{"formula": "CuNiCo", "sg": "P3m1", "xc": "rMGGAC", "remark": "doubtful: the run may have ended in a false, metastable or unconverged electronic or spin state", "average DOS within approximately ±0.2 eV of the Fermi level [states/eV per atom]": 0.793, "⟨v_F⟩ [10⁵ m/s]": 3.548, "spin polarization near the Fermi level [%]": -64.32, "highest spin moment of any atom [Bohr magnetons]": 2.074}